Calculated properties

r2SCAN+D3(BJ) predicts that ZB InP has a shear modulus (Hill average) of 34.91 GPa, a Young's modulus (Hill average) of 89.64 GPa, an elastic constant C11 of 98.79 GPa, an elastic constant C12 of 54.29 GPa and an elastic constant C44 of 47.22 GPa. As measured, InP (F-43m) has a shear modulus of 36.5 GPa (zincblende, isotropic polycrystal average), a Young's modulus of 93.8 GPa (zincblende, isotropic polycrystal average), a C11 of 102.2 GPa (zinc-blende, single crystal, 298 K, average of three measurements, ultrasound velocity), a C12 of 56.1 GPa (zincblende, 300 K) and a C44 of 46 GPa (cubic ZnS structure).